Calculated properties

| Formula | Space group | Method | Remark | Result |
|---|---|---|---|---|
| RhTiSc | P6̄2m | PET-OMAD-S (machine-learned potential) | without LO-TO splitting | highest optical phonon frequency at Γ 286 cm⁻¹ |
| Ag4O3 | I41/amd | GGA-PBEsol | - | volume per atom 15.8 Å³ per atom |
| GaSe | C2/m | r2SCAN+D3(BJ) | - | mean Se-site bond distance (CN = 3) 2.465 Å |
| CsIrSe2 | R-3m | MGGAC | - | electron effective mass m* 0.39 m₀ |